Computed values

Task: estimate the optB88-vdW result for ordered Sn₀.₂₅Ge₀.₇₅ (#160).
Answer: atomic volume 27.7 Å3/atom

Task: estimate the r2SCAN+rVV10 result for PbBi2S4 (R-3m).
Answer: hole effective mass (harmonic mean over directions) 0.689 mₑ

Q: What does RPA@r2SCAN give for PtNi₂Si₃ (#123)?
A: The formation energy from the elements is -0.12 eV per atom.

Task: estimate the r2SCAN result for K₂MgTe₂ (#72).
Answer: total (electronic + ionic) dielectric constant 7.6

Q: What does PET-MAD-S 1.6 (machine-learned potential) give for GaAl2P2As (I-4m2) (+3% uniaxial strain along [110])?
A: The atomic volume is 21.4 Å3/atom.

Q: What does rev-vdW-DF2 give for ZrSnSe₄ (#10)?
A: The calculated Eg is 0.00 eV.

Task: estimate the rigid-ion Morse (force field) result for Sr2TiSnO6 (I4/m) (remark: doubtful).
Answer: highest zone-center phonon frequency of the computed cell 872.4 cm⁻¹

Task: estimate the LDA (VWN) result for ordered BeS₀.₅Se₀.₅ (#122) (8 GPa).
Answer: calculated Eg 2.47 eV